Computed values

Q: What does r2SCAN give for monoclinic lanthanum tantalate (temperature: 600)?
A: The maximum directional lattice thermal conductivity at 600 K from the Boltzmann transport equation with r2SCAN is 2.52 W/mK, the Tr(κL)/3 of the isotopically pure material at 600 K (BTE, r2SCAN functional) is 1.84 W/mK, the 4-phonon to total scattering rate ratio for heat-carrying modes (phonon BTE, r2SCAN, 600 K) is 16.0 %, the mean free path above which phonons carry half of the heat at 600 K (Boltzmann transport, r²SCAN) is 3.3 nm, the κL along a at 600 K (BTE, r2SCAN) is 1.34 W/mK and the component of the lattice thermal conductivity tensor along b at 600 K (DFT-r2SCAN, BTE) is 1.69 W/mK.

Task: estimate the r2SCAN result for La2ThGeNb2O12 (C2/c) (temperature: 600).
Answer: maximum directional lattice thermal conductivity at 600 K from the Boltzmann transport equation with r2SCAN 1.58 W/mK, Tr(κL)/3 of the isotopically pure material at 600 K (BTE, r2SCAN functional) 1.46 W/mK, 4-phonon to total scattering rate ratio for heat-carrying modes (phonon BTE, r2SCAN, 600 K) 21.9 %, mean free path above which phonons carry half of the heat at 600 K (Boltzmann transport, r²SCAN) 4.1 nm, κL along a at 600 K (BTE, r2SCAN) 1.57 W/mK and component of the lattice thermal conductivity tensor along b at 600 K (DFT-r2SCAN, BTE) 1.37 W/mK

Task: estimate the r2SCAN result for orthorhombic O5 Si1 V2 (Fddd, no. 70) (temperature: 600) (remark: without scattering by spins).
Answer: maximum directional lattice thermal conductivity at 600 K from the Boltzmann transport equation with r2SCAN 6.77 W/mK, Tr(κL)/3 of the isotopically pure material at 600 K (BTE, r2SCAN functional) 5.53 W/mK, κL along a at 600 K (BTE, r2SCAN) 6.77 W/mK, component of the lattice thermal conductivity tensor along b at 600 K (DFT-r2SCAN, BTE) 6.62 W/mK and lattice thermal conductivity along the c axis at 600 K (BTE, r2SCAN) 3.19 W/mK